Calculated properties

Task: estimate the r2SCAN result for Mg8Cu (I4/mmm).
Answer: average Mg Bader charge 0.37 e and average Cu Bader charge -2.86 e

Task: estimate the r2SCAN result for V3CrPd12 (#123).
Answer: average V Bader charge 1.27 e, average Cr Bader charge 0.99 e and average Pd Bader charge -0.40 e

Q: What does r²SCAN+rVV10 give for C9H16BF4FeN5O3 (#9)?
A: The average F Bader charge is -0.87 e.

Q: What does r2SCAN give for LiCeSn2 (#63)?
A: The average Li Bader charge is 0.83 e, the average Ce Bader charge is 1.41 e and the average Sn Bader charge is -1.12 e.

Q: What does r²SCAN+rVV10 give for C4H8BrNO2 (P212121)?
A: The average C Bader charge is 0.60 e, the average H Bader charge is 0.23 e, the average O Bader charge is -1.19 e, the average N Bader charge is -1.14 e and the average Br Bader charge is -0.72 e.

Q: What does r²SCAN+U give for BaCa2CuF8 (#2)?
A: The average Ba Bader charge is 1.72 e, the average Ca Bader charge is 1.70 e, the average Cu Bader charge is 1.40 e and the average F Bader charge is -0.81 e.

Q: What does r2SCAN give for CaPd6Au6 (#71)?
A: The average Ca Bader charge is 1.52 e, the average Pd Bader charge is -0.05 e and the average Au Bader charge is -0.21 e.

Task: estimate the r2SCAN result for SrCo2In5 (Immm).
Answer: average Sr Bader charge 1.40 e, average Co Bader charge -0.42 e and average In Bader charge -0.11 e

Q: What does r2SCAN give for DyRu2SiC (Cmcm)?
A: The average Dy Bader charge is 1.76 e, the average Ru Bader charge is -0.41 e, the average Si Bader charge is 0.21 e and the average C Bader charge is -1.16 e.

Q: What does r2SCAN give for VCoNiIr (Pmmm)?
A: The average V Bader charge is 1.24 e, the average Co Bader charge is 0.02 e, the average Ni Bader charge is -0.21 e and the average Ir Bader charge is -1.05 e.

Task: estimate the r2SCAN result for La2Rh3GaGe4 (#115).
Answer: average La Bader charge 1.57 e, average Rh Bader charge -0.89 e, average Ga Bader charge 0.11 e and average Ge Bader charge -0.14 e

Task: estimate the r²SCAN+U result for (H3O)K2UO2(C2O4)2(HSeO3)·H2O (P-1).
Answer: average K Bader charge 0.90 e, average U Bader charge 3.11 e, average H Bader charge 0.65 e, average C Bader charge 1.75 e, average O Bader charge -1.19 e and average Se Bader charge 2.09 e

Task: estimate the r2SCAN result for NaZnAsO4 (sodium zinc arsenate) (#173).
Answer: average Na Bader charge 0.90 e, average Zn Bader charge 1.35 e, average As Bader charge 2.82 e and average O Bader charge -1.27 e

Q: What does r2SCAN give for Zr3RhIr2Ga3 (#189)?
A: The average Zr Bader charge is 1.70 e, the average Rh Bader charge is -1.26 e, the average Ir Bader charge is -1.95 e and the average Ga Bader charge is 0.02 e.

Task: estimate the r2SCAN result for NaLa2GaS5 (#36).
Answer: average Na Bader charge 0.85 e, average La Bader charge 1.94 e, average Ga Bader charge 1.28 e and average S Bader charge -1.20 e

Q: What does r²SCAN+rVV10 give for SrPdBi2 (#63)?
A: The average Sr Bader charge is 1.43 e, the average Pd Bader charge is -0.69 e and the average Bi Bader charge is -0.37 e.

Q: What does r²SCAN+rVV10 give for SrRuB (#129)?
A: The average Sr Bader charge is 1.07 e, the average Ru Bader charge is -0.48 e and the average B Bader charge is -0.39 e.

Q: What does r2SCAN give for Ni4Pd2Pt3 (#12)?
A: The average Ni Bader charge is 0.33 e, the average Pd Bader charge is -0.14 e and the average Pt Bader charge is -0.35 e.

Task: estimate the r²SCAN+U result for KGdFeO3 (#63).
Answer: average K Bader charge 0.84 e, average Gd Bader charge 2.10 e, average Fe Bader charge 1.22 e and average O Bader charge -1.39 e

Task: estimate the r²SCAN+rVV10 result for USe2O7 (P-1).
Answer: average U Bader charge 3.09 e, average Se Bader charge 2.13 e and average O Bader charge -1.05 e

Q: What does r2SCAN give for BaY2Rh9 (R-3m)?
A: The average Ba Bader charge is 1.16 e, the average Y Bader charge is 1.73 e and the average Rh Bader charge is -0.51 e.

Task: estimate the r2SCAN result for Rb4RuO5 (#5).
Answer: average Rb Bader charge 0.84 e, average Ru Bader charge 2.13 e and average O Bader charge -1.10 e

Q: What does r²SCAN+rVV10 give for C7H15F6N2O2P (#4)?
A: The average C Bader charge is 0.47 e, the average H Bader charge is 0.15 e, the average P Bader charge is 3.99 e, the average O Bader charge is -1.15 e, the average N Bader charge is -1.13 e and the average F Bader charge is -0.83 e.

Q: What does r2SCAN give for La2AgPtO6 (#12)?
A: The average Ag Bader charge is 0.92 e, the average La Bader charge is 2.16 e, the average Pt Bader charge is 1.59 e and the average O Bader charge is -1.14 e.